DFT results

Ge1 Rh2 Si1 Sr1 (P4/nmm), (110) surface plane, thickness t = 8.5 Å / HSE06 / WF 3.70 eV
Al3 Co1 Sc3 Sn2 (P-62m), (10-10) surface plane, thickness t = 18.0 Å / PBEsol / WF 3.93 eV
Ga2 Hf1 Ti3 (Pmc2_1), (110) surface plane, thickness t = 9.5 Å / r2SCAN+SOC / WF 3.37 eV
Pt1 Se4 Te1, Li_Pt in a sheet, 12.5% Li-doped / vdW-DF3-opt2 / WF 5.44 eV
Au2 Cu8 Ge1 (C2/m), (100) surface plane, thickness t = 12.6 Å / MS-B86bl / WF 4.73 eV
Ni5 Ti1 (Cmmm), (010) surface plane, thickness t = 5.3 Å / r2SCAN / WF 4.51 eV
ZrSnS2Te2 (Pm), sheet, 3 layers / HSEsol (remark: doubtful) / WF 5.69 eV
Cu1 Hf1 Pd1 Ti1 (P4mm), (110) surface plane, thickness t = 9.1 Å / r2SCAN / WF 4.29 eV
Bi1 Sc5 (Cmmm), (100) surface plane, thickness t = 6.7 Å / GAM / WF 3.08 eV
Mo4 Nb1 Ti1 (Cmmm), (100) surface plane, thickness t = 8.9 Å / r2SCAN / WF 4.43 eV
Al4 Co5 In1 (P4/mmm), (101) surface plane, thickness t = 11.1 Å / PBEsol / WF 4.05 eV
SrZnGa2Sn (Imm2), (100) surface, 4.5 Å film / rMS-RPBEl / WF 3.66 eV